Formula  Symmetry  System  Method  Remark  Result
antipolar orthorhombic (Pbca) Hf0.5Zr0.5O2 with Ga on 12.5% of the cation sites and compensating vacancies on 3.12% of the O sites  -  stress-free, one quasi-random Hf14Zr14Ga4O62 cell  r2SCAN+rVV10  not checked against measurements  energy above the polar orthorhombic phase (Pca2_1) 15.2 meV per formula unit
Ir  -  substitutional silver (Ag_Ir)  RPBE  the same calculation in PBEsol missed its lab check  defect relaxation volume 2.7 Å³; slope of the defect formation energy versus biaxial strain in the (111) plane (tensile positive) -83 meV/%; strain derivative of the defect formation energy under uniaxial tension along [100] -25 meV/%
amorphous mixed oxide of indium, gallium and zinc in the atomic proportions 2:1:2  -  O atom (neighbours In at 2.08 Å (which has 4 O), In at 2.10 Å (6 O), In at 2.12 Å (6 O); 3.67 Å from the defect) at interstitial H (charge -1; as H on metal; nearest metals In at 1.8 Å, Zn at 1.8 Å, In at 3.0 Å, Zn at 3.1 Å and Zn at 3.2 Å)  DFT-r2SCAN  not checked against measurements; a learned potential made the glass; usually not the lowest form at this charge; without the cell's charged background, about 0.2 eV higher per unit of positive charge; with the core hole its sign may differ  initial-state O 1s core-level binding energy shift relative to the O average in the defect-free film -0.55 eV; initial-state contribution to the O 1s binding energy shift, referenced to the same atom with no defect present -0.62 eV
cubic RuAl  Pm-3m, #221  sulfur substitutional on ruthenium (S_Ru)  RPBE + defect scattering theory  not checked against measurements  residual resistivity per atomic percent in the dilute limit 12.7 μΩ cm per at.%
single gas-phase pair of neutral Zn and Sr atoms  -  zero of energy at infinitely separated atoms, lowest electronic state obtained  scalar-relativistic PBE0  not checked against measurements  two-body interaction energy at 1.2 Å separation 56.42 eV; two-body interaction energy at 1.3 Å separation 38.47 eV; two-body interaction energy at 1.4 Å separation 26.72 eV; two-body interaction energy at 1.5 Å separation 18.97 eV; two-body interaction energy at 1.6 Å separation 13.80 eV; two-body interaction energy at 1.8 Å separation 7.858 eV
formation of the Pt(CO)(PF3)⁻ product ion from gas-phase Pt(CO)2(PF3)⁻ by CO loss  -  -  ωB97M-V//ωB97X-D3(BJ)  not checked against measurements  fragmentation energy at 0 K 1.52 eV
a-InGaZnO4 at a low density of 5.53 g/cm³  -  O atom (bonded to 1 In and 2 Ga; 3.65 Å from the defect) at an O vacancy holding two H (charge +2; as one H on metal and a hydroxyl; the missing O was bonded to 1 Ga and 2 Zn; nearest metals Ga at 2.1 Å, Zn at 2.2 Å, Zn at 2.5 Å, Zn at 3.3 Å and Ga at 3.9 Å)  HSE06 on r2SCAN geometries  such values missed their lab check; a learned potential made the glass  C_Q (e²qQ/h) of ¹⁷O 4.65 MHz
InCp adsorbed on fluorinated bixbyite In2O3(111), with 10.1 F per nm²  -  molecularly adsorbed at 0.56 per nm²  ωB97M-V//r2SCAN+rVV10  not checked against measurements; one of several forms of this termination; a bond of the surface opens  adsorption energy (negative if bound) -1.45 eV
gas-phase dissociative electron attachment e⁻ + Me2NNH2 → NMe2⁻ + NH2  -  parent molecule: 1,1-dimethylhydrazine  CCSD(T)//ωB97X-D3(BJ)  not checked against measurements  thermochemical reaction threshold ΔE(0 K) 2.07 eV
amorphous In-Ga oxide (In:Ga = 1:1)  -  O atom (bonded to 2 In and 1 Ga; 3.35 Å from the defect) at interstitial H (charge +1; as a hydroxyl; nearest metals In at 2.6 Å, In at 2.7 Å, Ga at 2.8 Å, In at 2.8 Å and Ga at 2.9 Å)  HSE06 on r2SCAN geometries  such values missed their lab check; a learned potential made the glass  C_Q (e²qQ/h) of ¹⁷O 5.21 MHz
amorphous mixed oxide of indium, gallium and zinc in the atomic proportions 2:3:1  -  Ga atom (bonded to 4 O; 3.01 Å from the defect) at an O vacancy holding two H (charge +2; as one H on metal and a hydroxyl; the missing O was bonded to 2 In, 1 Ga and 1 Zn; nearest metals Ga at 1.8 Å, In at 2.2 Å, Zn at 2.5 Å, In at 2.5 Å and In at 3.6 Å)  DFT-r2SCAN  such values missed their lab check; a learned potential made the glass; the sign means little, as η is near 1  C_Q (e²qQ/h) of ⁷¹Ga 10.8 MHz; electric field gradient asymmetry parameter 0.98
yttrium- and gallium-doped Pca2_1 Hf0.5Zr0.5O2 with the two dopants on 6.25% and 6.25% of the cation sites respectively and 3.12% of the O sites vacant for charge compensation  -  stress-free, single Hf14Zr14Y2Ga2O62 special quasirandom structure, collective polarization reversal through the Pbcm intermediate with oxygen crossing the cation planes  DFT-PBEsol  the same calculation in r2SCAN+rVV10 missed its lab check; real films switch at far lower fields  theoretical intrinsic coercivity from the steepest slope of the polarization-reversal path, forward 19.1 MV/cm; backward intrinsic coercive field (maximum-slope estimate from the switching path) 10.7 MV/cm